Calculated properties

amorphous SiO2 with 4.1 F per nm², surface Si atom (bonded to 3 O and F, and to O of the adsorbate; 1.3 Å below the adsorbate-free surface's top heavy atom) beside intact adsorbed Hf(MeCp)2Me(OMe), coverage 0.69 per nm² by r²SCAN on r²SCAN+rVV10 geometries (remark: one small patch, and a learned potential made the glass; the surface is metastable, as it has a lower form; partly dissociated, with a bond stretched by over 18%) => Bader effective charge of silicon in the ground state 3.26 e, Bader atomic charge q(Si) in the core-hole final state, hole charge counted 3.48 e
non-crystalline Al2O3 carrying 7.2 OH per nm² of surface, Mo atom (in C12H31MoN4; bonded to 4 N, and to O of the surface) of reacted Mo(NtBu)2(NMe2)2 (turned into C12H31MoN4 (with H from the slab, on O)), adsorbed at an areal density of 0.45/nm² by r²SCAN ΔSCF on r²SCAN+rVV10 geometries (remark: not checked against measurements; one small patch, and a learned potential made the glass; the surface is metastable, as it has a lower form; other products may be lower; less sure for a transition metal in a compound) => core-level Mo 3d5/2 binding-energy shift (relative to Mo bonded to 4 N in gaseous Mo(NtBu)2(NMe2)2) 0.80 eV, initial-state part of the Mo 3d5/2 shift (relative to Mo bonded to 4 N in gaseous Mo(NtBu)2(NMe2)2) 1.38 eV, final-state (screening) part of the Mo 3d5/2 shift (relative to Mo bonded to 4 N in gaseous Mo(NtBu)2(NMe2)2) -0.58 eV
gaseous SnH(NH2)2, name: diamidohydridotin by binary-encounter-Bethe (BEB) theory on G0W0 levels//ωB97X-D3(BJ) (remark: not checked against measurements) => peak position of the electron-impact ionization cross section 66 eV
β-Si3N4(0001) with 6.0 NH2 and 6.0 NH per nm², reaction N-H* + AlMe2Cl → N-AlMe2* + HCl (first ligand exchange), 1.50 nm² cell by HSE06-D3(BJ)//r²SCAN+rVV10 (remark: r2SCAN+rVV10 missed its lab check on barriers; the saddle may be that of another motion) => intrinsic activation energy (adsorbed state to transition state) 1.83 eV, transition-state energy relative to the separated reactants -0.07 eV, barrier for the reverse step from an intermediate 0.31 eV, overall activation energy (maximum energy increase from any state to any later state, including desorption) 2.08 eV
amorphous InGaZnO4 surface carrying 6.9 × 10¹⁴ OH/cm², band of the bend of OH bonded to In and Zr (the 2nd highest in wavenumber of 3 such; one mode per cell) at the reacting site after the step O-ZrCl3* + H2O → O-ZrCl2(OH)* + HCl (earlier: ZrCl4 binds at O-H and loses Cl as HCl), lateral cell size 1.2 nm² by rev-vdW-DF2 (remark: not checked against measurements; one small patch, and a learned potential made the glass; other bonds also changed, which the equation doesn't show; the product may have lower forms) => infrared intensity per cell for polarization perpendicular to the surface 57 km/mol
amorphous Ga-Zn oxide (Ga:Zn = 5:1), Ga atom (neighbours O at 1.83, 1.83, 1.87 and 1.90 Å; nearest metal Ga at 2.89 Å; 3.46 Å from the defect) at interstitial H (charge +1; as a hydroxyl; nearest metals Ga at 2.3 Å, Ga at 2.4 Å, Ga at 2.6 Å, Zn at 2.6 Å and Ga at 3.1 Å) by LAK ΔSCF on r²SCAN geometries (remark: not checked against measurements; a learned potential made the glass; without the cell's charged background, about 0.2 eV higher per unit of positive charge) => core-electron binding energy shift ΔCEBE of Ga 2p from the Ga mean in the defect-free film 0.68 eV
Ru diffusion along the Σ3 (111)[1-10] symmetric tilt grain boundary in bcc Mo by DFT (r2SCAN) (remark: this method missed its lab check) => diffusion activation energy along [1-10], including any defect formation 2.17 eV, diffusion activation energy along [11-2], including any defect formation 2.17 eV, activation energy difference relative to bulk diffusion, along the easiest direction -1.76 eV, difference between grain-boundary and bulk activation energies plus segregation energy (lowest-barrier direction) -2.93 eV
wolfram (Pm-3n), vacancy-assisted Re migration, substitutional on the W site, paired with V_W by DFT (r2SCAN) => Bader charge on Re at the saddle point -0.28 e, magnetic moment of Re at the transition state 0 Bohr magnetons, V_rel (saddle point) -7.7 Å^3, shortest Re–W separation in the transition-state geometry 2.58 angstrom
thermal ALD of RuAl on Al-terminated RuAl(100) from Ru(C6H6)(chd), then Al(CH3)2Cl, then H2, doses: 10 Pa for 2 s then 100 Pa for 10 s then 100 Pa for 10 s, with 5 s purges, chd: 1,3-cyclohexadiene by a mean-field microkinetic model on optB88-vdW//rev-vdW-DF2 (worse than guessing on published processes) (remark: this model missed its lab check; growth from the precursor alone may be false; the model has no sink for the precursor's carbon, so any that stays limits growth; no growth of RuAl, with solid C favoured; that may be false, as this functional puts deposition too far uphill) => net Al loading per cycle at T = 100 °C 0.00 atoms/nm², net Ru loading per cycle at T = 100 °C 0.00 atoms/nm², net Al loading per cycle at T = 200 °C 0.022 atoms/nm², net Ru loading per cycle at T = 200 °C 0.00 atoms/nm²
elementary step Al(CH3)ClF* → AlClF* + CH3* on the Al-terminated D0₂₃-ZrAl3(110) slab by rev-vdW-DF2 => Al-C bond length in the transition state (breaking bond) 2.47 angstrom, imaginary frequency of the transition state (magnitude, rigid slab) 66 1/cm, net atomic Bader charges summed over the adsorbate in the transition state -1.30 e, ΔZPE‡ (forward) -0.01 eV
strontium difluoride (Fm-3m), fluorite structure, uniaxial tension along [100], all other stress components relaxed by DFT (r2SCAN) (remark: past the first instability in r2SCAN) => length of the most stretched F–F bond at 32.5% tensile strain 3.835 angstrom, length of the most stretched F–F bond at 35% tensile strain 3.907 angstrom, length of the most stretched F–F bond at 37.5% tensile strain 3.980 angstrom, length of the most stretched F–F bond at 40% tensile strain 4.052 angstrom, length of the most stretched F–F bond at 42.5% tensile strain 4.124 angstrom, length of the most stretched F–F bond at 45% tensile strain 4.197 angstrom
reaction N2H4* → 2 NH2* on Rh(111) precovered with 1.9 (MeCp) per nm², simulation cell of 1.57 nm² in the surface plane by r²SCAN+rVV10//rev-vdW-DF2 (remark: the same calculation in rev-vdW-DF2 missed its lab check on clean surfaces' barriers; the slab's lower magnetic state isn't used; the clean surface's cell may differ in width) => ΔE_TS relative to the clean surface (gas-phase reference for both) 0.43 eV
am-In2O3, O atom (bonded to 3 In; to 4 In without the defect; 3.68 Å from the defect) at interstitial H (charge -1; as H on metal; nearest metals In at 1.8 Å, In at 2.0 Å, In at 3.1 Å, In at 3.2 Å and In at 3.2 Å) by DFT (r2SCAN) (remark: such values missed their lab check; a learned potential made the glass; usually not the lowest form at this charge) => ¹⁷O quadrupolar coupling constant C_Q 3.40 MHz, asymmetry parameter of the nuclear quadrupole interaction 0.23
bare Ti(0001), surface Ti atom (bonded to 9 Ti, and to 2 O and 3 C of the adsorbate; level with the adsorbate-free surface's top heavy atom) beside reacted Mo(CO)6 (split into C4MoO4 (on Ti), C (on Ti), O (on Ti) and CO (on Ti)), coverage 0.84 per nm² by r²SCAN ΔSCF on r²SCAN+rVV10 geometries (remark: its lab check passed, but had no case like this; other products may be lower) => binding energy of the Ti 2p3/2 photoemission line (zero at the Fermi level, calibrated using one measured line) 453.76 eV, ΔBE(Ti 2p3/2) vs. the substrate peak 0.03 eV, Ti 2p3/2 initial-state shift vs. the substrate line -0.09 eV, Ti 2p3/2 final-state shift vs. the substrate line 0.12 eV
polar orthorhombic Hf0.5Zr0.5O2 (Pca2₁) with C on 1.56% of anion sites, charge-compensated by vacancies on 1.56% of O sites, fully relaxed, one Hf16Zr16CO62 SQS, uniform shift-across (SA) switching path through Pbcm, O passing through the cation planes by r²SCAN+rVV10 (remark: not checked against measurements) => polarization reversal barrier 173.5 meV per formula unit, energy of the switched state referenced to the as-built state, dopants staying on the same sites -3.8 meV per formula unit, c-axis spontaneous polarization, half the polarization change on switching 74.0 μC/cm2
gaseous AlMe3(OH2), name: aquatrimethylaluminium by G0W0@ωB97X-D3(BJ)//ωB97X-D3(BJ) => IE of occupied level 1, numbered from the top with degenerate levels merged 9.5 eV